First-principles data

Calculations on antiperovskite Ti3AlC with r²SCAN yield a Ti-site Vzz of -12.0 ×10²¹ V/m², an EFG asymmetry parameter η at the Ti site of 0.00, a Ti quadrupolar coupling constant CQ (absolute value) of 71.8 MHz, a highest ν_NQR(Ti) of 15.4 MHz, an Al-site Vzz of 0.00 ×10²¹ V/m² and a C-site Vzz of 0.00 ×10²¹ V/m².